Calculated properties

Formula, Case, Theory, Remark, A_iso(⁹³Nb) [MHz]
monoclinic HfO2, "complex formed by a substitutional niobium impurity at the hafnium site and a vacancy on the oxygen sublattice, charge 0, spin 1/2, on the O site with 4 Hf at a mean 2.20 Å, about C1 symmetry, nucleus: Nb with 6 O at 2.04 to 2.24 Å, part of the defect and with the most spin", DD-PBE0 on HSE06 geometries, "transition-metal guests' couplings missed their lab check; much of the isotropic part may be the PAW potential's error; the PAW potential put a test molecule's isotropic part far off; the orbital term is left out, and may be large", -169